First-principles data

Crystal  System  Theory  Remark  Mo 3d5/2 binding energy (referenced to the Fermi level, calibrated to one measured line) [eV]  Mo 3d5/2 core-level shift with respect to the substrate line [eV]
clean Mo(110) surface  surface Mo atom (bonded to 10 Mo, and to Cl of the adsorbate; level with the adsorbate-free surface's top heavy atom; one of 3 alike) beside reacted SiMe3Cl (split into C3H9Si (on Mo) and Cl (on Mo)), surface coverage 0.89 nm⁻²  PBEsol ΔSCF on r2SCAN+rVV10 geometries  its lab check passed, but had no case like this; other products may be lower  227.73  -0.17